Relaxed structures from a DFT study of one impact of a neutral 50 eV Ar atom on initially bare monoclinic HfO2(-111), after adding 10.7 HF per nm²; incident along the normal, on a line that passes 1.26 Å from H 0.3 Å below the top and 1.79 Å from F 0.2 Å below the top

They can include metastable forms, forms that only their symmetry keeps from distorting, and reference structures, such as a clean host or a free molecule. Many lattices were held, and may come from another functional. Learned potentials proposed many of the starting structures, and made any amorphous part.

A slab after an impact (13 F, 13 H, 36 Hf and 72 O atoms), relaxed in r2SCAN with the first 27 atoms held:
134
Lattice="11.8704 0 0 -4.9449 11.0328 0 0 0 26.6" pbc="T T F"
O 7.925 3.174 2
O 2.319 6.852 2
O -3.286 10.529 2
O 10.59 0.415 2.448
O 4.985 4.093 2.448
O -0.62 7.771 2.448
O 4.385 0.5 2.553
O -1.22 4.177 2.553
O 5.045 7.855 2.553
O 8.164 0.628 2.949
Hf 9.442 2.306 2.904
O 2.559 4.306 2.949
Hf 3.837 5.984 2.904
O -3.046 7.983 2.949
Hf -1.768 9.662 2.904
O 1.771 1.988 3.136
O 8.036 5.665 3.136
O 2.431 9.343 3.136
Hf 3.791 2.556 3.16
Hf -1.815 6.234 3.16
Hf 4.451 9.911 3.16
Hf 6.25 0.095 3.445
Hf 0.579 0.316 3.425
Hf 0.645 3.773 3.445
Hf 6.844 3.994 3.425
Hf 6.91 7.45 3.445
Hf 1.239 7.671 3.425
O 5.831 2.095 3.947
O 6.5 9.451 3.946
O 0.213 5.775 3.959
O -0.576 2.208 4.168
O 5.694 5.883 4.163
O 0.078 9.558 4.179
O 8.521 3.055 4.506
O 2.918 6.74 4.497
O -2.677 10.41 4.505
O 3.723 2.899 5.127
O -1.888 6.585 5.132
O 4.381 10.245 5.128
O 6.63 0.155 5.489
O 1.023 3.853 5.516
O 7.309 7.503 5.508
O 0.235 0.273 5.739
O 6.507 3.95 5.728
O 0.887 7.624 5.726
Hf 6.164 9.367 6.026
Hf 5.472 2.032 6.052
Hf -0.127 5.704 6.082
O -1.402 4.085 6.245
O 4.891 7.782 6.226
Hf 0.372 9.577 6.231
O 4.234 0.402 6.271
Hf -0.285 2.264 6.31
Hf 5.983 5.919 6.26
Hf 8.531 3.466 6.513
Hf 2.919 7.212 6.542
Hf -2.68 10.859 6.498
O 9.651 1.654 6.596
O 4.068 5.376 6.596
O -1.533 9.025 6.636
Hf 8.344 0.097 6.757
Hf 2.775 3.816 6.777
Hf -2.82 7.436 6.783
O 1.779 1.84 7.045
O 8.022 5.473 7.121
O 2.352 9.232 7.111
O 7.214 1.903 7.269
O 1.629 5.613 7.291
O -3.972 9.283 7.271
O 4.498 2.898 7.609
O -1.198 6.486 7.633
O 5.141 10.213 7.594
O -0.268 2.68 8.367
O 6.051 6.36 8.375
F 0.428 10.125 8.37
O 3.236 7.318 8.591
O -2.361 10.956 8.648
O 8.86 3.482 8.733
H 5.173 6.236 8.806
O 8.077 0.002 8.891
O 2.463 3.743 8.868
O -3.244 7.371 8.917
O 0.756 7.563 9.121
Hf 1.458 1.76 9.172
Hf 7.776 5.325 9.235
H 6.04 7.915 9.249
Hf 2.197 8.955 9.332
O 0.219 0.116 9.519
O 6.467 3.801 9.524
Hf 2.029 5.812 9.545
Hf -3.55 9.364 9.48
Hf 5.211 10.545 9.521
Hf 7.541 1.967 9.551
Hf 4.465 3.177 9.637
O 5.599 1.371 9.651
Hf -1.126 6.99 9.68
O 6.295 8.762 9.69
O 0.107 5.198 9.821
F 4.171 5.259 9.859
Hf -1.178 3.64 9.998
O -1.553 9.009 9.984
Hf -0.717 10.929 10.043
O 9.729 1.499 10.304
O 3.193 1.689 10.279
O -2.362 5.385 10.262
O 3.884 9.39 10.624
O 0.521 2.59 10.806
O 0.993 9.894 10.835
F 2.367 7.357 10.947
O 6.867 6.044 11.169
H 4.136 8.611 11.152
H 9.58 1.56 11.272
F 2.285 4.773 11.408
F 7.552 2.026 11.482
F -3.674 9.467 11.481
H 1.015 2.752 11.633
H 5.995 5.843 11.61
H 0.879 9.37 11.646
F 4.721 3.39 11.719
H 7.316 6.694 11.736
F -0.687 7.145 11.707
F 10.272 3.516 11.973
O -1.489 10.874 12.12
H -2.27 10.256 12.162
H 3.145 0.728 12.44
H -0.593 6.203 12.618
F 4.601 5.807 12.712
F 2.536 2.472 12.935
H -0.962 4.593 12.901
Hf 3.454 4.246 13.146
O -0.561 5.413 13.343
H 0.395 5.245 13.62
F 1.899 5.056 14.051
F 4.398 3.769 14.723
